Crystal, Symmetry, System, Theory, Result
Li6BP(PO4)2, Imm2, -, r2SCAN with independent particles and HSE06's gap, spread of the onset of absorption between polarisations 2.00 eV; electronic permittivity by independent particles 3.88; limiting solar efficiency of a film 500 nm thick 32.9 %; absorption coefficient at 589 nm 6.99 per μm
orthorhombic CuCaO2, Cmmm, -, r2SCAN+U with independent particles and r2SCAN+U's gap, spread of the onset of absorption between polarisations 1.23 eV; electronic permittivity by independent particles 5.81; absorption coefficient at 589 nm 15.70 per μm; limiting solar efficiency of a film 50 nm thick 13.3 %
rhombohedral Si2O3, R-3c, "gap: HSE06, wavelength: 589, thickness: 500", r2SCAN with independent particles and HSE06's gap, spread of the onset of absorption between polarisations 0.33 eV; absorption coefficient at 589 nm 0.00 per μm; limiting solar efficiency of a film 500 nm thick 0.0 %; electronic permittivity by independent particles 2.60; Abbe number 42.5
triclinic Mo6ZrS8, P1, "gap: G0W0, wavelength: 589, thickness: 100", r2SCAN with independent particles and G0W0's gap, spread of the onset of absorption between polarisations 0.02 eV; absorption coefficient at 589 nm 34.58 per μm; limiting solar efficiency of a film 100 nm thick 24.0 %; electronic permittivity by independent particles 17.91
orthorhombic Ga4Zn9Te11, Pmm2, -, r2SCAN+rVV10 with independent particles and HSE06's gap, spread of the onset of absorption between polarisations 0.80 eV; electronic permittivity by independent particles 8.90; limiting solar efficiency of a film 500 nm thick 21.3 %; absorption coefficient at 589 nm 4.14 per μm
Cu2FeRhO4, P2/m, "gap: HSE06, wavelength: 193, thickness: 500", r2SCAN+U with independent particles and HSE06's gap, spread of the onset of absorption between polarisations 0.07 eV; absorption coefficient at 193 nm 68.79 per μm; limiting solar efficiency of a film 500 nm thick 16.7 %; electronic permittivity by independent particles 7.33
monoclinic ZnCu2SiTe3S, Cm, -, r2SCAN with independent particles and HSE06's gap, spread of the onset of absorption between polarisations 0.31 eV; electronic permittivity by independent particles 8.79; limiting solar efficiency of a film 30 nm thick 8.4 %; absorption coefficient at 589 nm 7.28 per μm
monoclinic CaO2, C2/c, "gap: HSE06, wavelength: 589, thickness: 500", r2SCAN with independent particles and HSE06's gap, spread of the onset of absorption between polarisations 0.22 eV; absorption coefficient at 589 nm 0.00 per μm; limiting solar efficiency of a film 500 nm thick 0.0 %; electronic permittivity by independent particles 3.05; Abbe number 54.3